Simulation summary

| Crystal | Case | Method | Remark | Result |
|---|---|---|---|---|
| clean Cu(111) | reaction HfCp(NMe2)3 → C11H22HfN3* + H* (by C-H scission; HfCp(NMe2)3 = (cyclopentadienyl)tris(dimethylamido)hafnium) at a full inhibitor layer of (dimethylamino)dimethyl(octyl)silane (bound by SiMe2(nOct)(NMe2) → SiC12H28N* + ½ H2; 1.3 per nm²), lateral cell area: 1.48 nm² | r²SCAN+rVV10 | not checked against measurements; the inhibitors move aside, over an unknown barrier | transition-state energy relative to the separated reactants 0.67 eV; barrier height measured from the adsorbed state 1.44 eV; change in transition-state energy on inhibition, inhibited minus uninhibited, most favourable site on each surface 1.32 eV |
| bare W(110) | reaction HfCp(NMe2)3 → C11H22HfN3* + H* (by C-H scission; HfCp(NMe2)3 = (cyclopentadienyl)tris(dimethylamido)hafnium) at a full inhibitor layer of butyltrihydroxysilane (bound by Si(nBu)(OH)3 → SiC4H11O3* + ½ H2; 5.4 per nm²), 1.48 nm² cell | r²SCAN+rVV10 | not checked against measurements; a surface atom is drawn up, over an unknown barrier; from a constrained structure, not a true saddle; its electronic state is in doubt | transition-state energy relative to the separated reactants 9.37 eV; barrier height measured from the adsorbed state 9.92 eV; change in transition-state energy on inhibition, inhibited minus uninhibited, most favourable site on each surface 12.58 eV |
| clean Ru(0001) | reaction Hf(MeCp)2Me2 → Hf(MeCp)Me2* + MeCp* (Hf(MeCp)2Me2 = dimethylbis(methylcyclopentadienyl)hafnium) at a full inhibitor layer of aniline (bound by aniline → C6H6N* + ½ H2; 1.9 per nm²), less one molecule per cell,, lateral cell area: 1.57 nm² | rev-vdW-DF2//r²SCAN+rVV10 | not checked against measurements; from a constrained structure, not a true saddle; other bonds change too | transition-state energy relative to the separated reactants -1.47 eV; change in transition-state energy on inhibition, inhibited minus uninhibited, most favourable site on each surface 0.89 eV |
| a-HfO2 (6.7 OH/nm²) | reaction O-[C6H15Si]* + Hf(NMe2)4 → O-Hf(NMe2)3* + [C6H15Si]NMe2 (Hf(NMe2)4 = tetrakis(dimethylamido)hafnium) at a full inhibitor layer of butyl(dimethylamino)dimethylsilane (bound by SiMe2(nBu)(NMe2) + H* → SiC6H15* + C2H7N; 2.5 per nm²), less one molecule per cell,, lateral cell area: 1.19 nm² | ωB97M-V//r²SCAN+rVV10 | not checked against measurements; from a constrained structure, not a true saddle; one patch of a glass that a learned potential made | transition-state energy relative to the separated reactants 1.00 eV; barrier height measured from the adsorbed state 1.84 eV |
| clean (100)-oriented TiN surface | reaction [C6H6N]* + Mo(MeCp)(CO)2(NO) → [C6H6N]Mo(MeCp)(CO)(NO)* + CO (Mo(MeCp)(CO)2(NO) = dicarbonyl(methylcyclopentadienyl)(nitrosyl)molybdenum) at a full inhibitor layer of aniline (bound by aniline → C6H6N* + ½ H2; 4.5 per nm²), less one molecule per cell,, lateral cell area: 1.78 nm² | optB88-vdW//r²SCAN+rVV10 | not checked against measurements; from a constrained structure, not a true saddle | transition-state energy relative to the separated reactants 0.73 eV |
| amorphous SiO2 with 4.1 OH per nm² | reaction O-H* + RuO4 → O-RuO3(OH)* at a full inhibitor layer of (dimethylamino)dimethyl(octyl)silane (bound by SiMe2(nOct)(NMe2) + H* → SiC10H23* + C2H7N; 2.8 per nm²), 1.45 nm² cell | rev-vdW-DF2//r²SCAN+rVV10 | not checked against measurements; an unconfirmed saddle; one patch of a glass that a learned potential made; the slab has a lower form | transition-state energy relative to the separated reactants 1.50 eV; barrier height measured from the adsorbed state 1.98 eV; change in transition-state energy on inhibition, inhibited minus uninhibited, most favourable site on each surface 0.79 eV |
| wurtzite-type CoO(0001) surface with a bridging OH coverage of 5.7 nm⁻² (model of the native oxide of Co) | reaction HfCl4 → HfCl3* + Cl* at a full inhibitor layer of 3-hexyne (bound by hexyne + H* → C6H11*; 2.8 per nm²), lateral cell area: 1.40 nm² | HSE06-D3(BJ)//r²SCAN+rVV10 | not checked against measurements; the top may be a constrained point on the way into the layer; the top of the way in, as none of the reaction's own was located | transition-state energy relative to the separated reactants 0.20 eV; change in transition-state energy on inhibition, inhibited minus uninhibited, most favourable site on each surface 3.16 eV |